amorphous oxide of In and Ga in the atomic ratio 1:1, In atom (bonded to 5 O at 2.08 to 2.17 Å), defect-free quenched configuration #4
functional: HSE06 on r²SCAN geometries
remark: such values missed their lab check, which had only other elements; a learned potential made the glass
nuclear quadrupole interaction constant C_Q(¹¹⁵In): 249 MHz

buckled-dimer p(2×2) phase of the clean Si$_{0.5}$Ge$_{0.5}$ (100) face, reaction PH2(tBu) → PH(tBu)* + H* (PH2(tBu) = (tert-butyl)phosphine), at a gas pressure of 10 Pa, in a 1.22 nm² simulation cell
functional: transition-state theory on optB88-vdW//r²SCAN+rVV10
remark: r2SCAN+rVV10 missed its lab check on sticking probabilities; a lower path may exist; one random arrangement of the alloy
Arrhenius activation energy of the reaction from the adsorbed state at 250 °C: 0.83 eV
log10 k$_{fwd}$ (k$_{fwd}$ in s⁻¹, adsorbed reactant) at 250 °C: 4.8
log10 of the rate constant of the reverse reaction in s⁻¹ at 250 °C: 3.4
base-10 logarithm of the per-site forward rate in s⁻¹ at 250 °C, assuming no reverse reaction: 4.2

one Sn atom on free-standing graphene with a divacancy whose 4 rim atoms each carry one H, where it lands
functional: r²SCAN+rVV10
remark: this method missed its lab check
out-of-plane distance from the centre plane of the sheet: 2.02 Å

3C-SiC (F-43m) with Te on 3.7% of the Si sites (1.8×10²¹ cm⁻³), periodic array of neutral dopants, at the undoped r2SCAN lattice, site symmetry -43m, no spin-orbit coupling
functional: LAK on r²SCAN geometries
remark: the same calculation in HSE06 missed its lab check; another form is close in energy, and other methods may prefer it
computed Δ(E$_C$ − E$_V$) on doping for the host-like band edges: -0.227 eV

non-polar orthorhombic (Pbcn) HfO2 with Sc on 6.25% of the cation sites, compensating vacancies on 1.56% of the O sites and uncompensated vacancies on 3.12% of the O sites, cell and ions relaxed to zero stress, single Hf$_{30}$Sc$_2$O$_{61}$ SQS cell
functional: GGA-PBEsol
remark: not checked against measurements
smallest of the three pseudocubic lattice parameters: 4.918 Å
intermediate pseudocubic lattice parameter: 5.183 Å
longest edge of the pseudocubic cell: 5.658 Å

beta-Si$_3$N$_4$ in P6$_3$/m, substitutional Nb impurity at the Si site ($\mathrm{Nb_{Si}}$)
functional: r²SCAN
remark: the spin is unsure; this charge state isn't settled
Nb site-projected magnetic moment inside the PAW augmentation sphere, defect charge 0: 0.68 μB
Nb site-projected magnetic moment inside the PAW augmentation sphere, defect charge -1: 1.28 μB
Nb site-projected magnetic moment inside the PAW augmentation sphere, defect charge -2: 0.73 μB
Nb site-projected magnetic moment inside the PAW augmentation sphere, defect charge -4: 0.61 μB

the reaction SiBr3Cl* → SiBr2Cl* + Br* on Si-terminated C54-TiSi2(111)
functional: rev-vdW-DF2
remark: not checked against measurements
energy of reaction with all species adsorbed separately: -1.02 eV

layered hexagonal (held flat) AlN with Mg on 12.5% of the cation sites and Zr on 12.5% of the cation sites, stress-free, one quasi-random Al36Mg6Zr6N48 cell
functional: HSE06 on r²SCAN+rVV10 geometries
remark: not checked against measurements
energy difference from the wurtzite phase, E − E$_{wurtzite}$: 113.4 meV per formula unit

CO on a free-standing WSe$_2$ monolayer, molecular adsorption, coverage 0.66 nm⁻²
functional: ωB97M-V//r²SCAN+rVV10
remark: not checked against measurements
E$_{ads}$ (negative for stable adsorption): -0.12 eV

interstitial hydrogen in amorphous indium gallium zinc oxide (In:Ga:Zn = 1:2:1), averaged over O sites with 2 In + 2 Zn neighbours
functional: r²SCAN
remark: a learned potential made the glass; not checked against measurements
ΔE vs the average O site for the +1 charge state: 0.05 eV

Ta at the bcc Mo Σ3(110) twist grain boundary, A = 0.84 nm² per solute
functional: r²SCAN
remark: only its sign was checked against measurements
free-surface minus interface segregation energy per solute atom (Rice-Wang, negative = embrittling), with the most stable site on either fracture surface: -0.04 eV
change in the Griffith work of interfacial separation due to the solute (most stable site on either fracture surface): -0.01 J/m2

rutile TiO2 with 2 Y for Ti and 1 O vacancy in 8 formula units, lowest arrangement found, (001) film at -2% biaxial strain, space group C2, the ideal rutile cell's axes a ≤ b
functional: DFT-LDA
remark: not checked against measurements; its symmetry isn't settled; undoped rutile TiO2 comes out much too soft; includes local shifts around the defects
average polar displacement of Ti along a: 0.076 Å
mean Ti polar displacement ⟨u$_b$⟩: 0.076 Å
avg. Ti polar shift ∥ c: 0.000 Å